First-principles data

F⁺ fragment ion production via e⁻ + SnFCl → SnCl + F⁺ + 2e⁻ in the gas phase | ωB97M-V//ωB97X-D3(BJ) (remark: not checked against measurements) | thermodynamic threshold (T = 0 K) 22.50 eV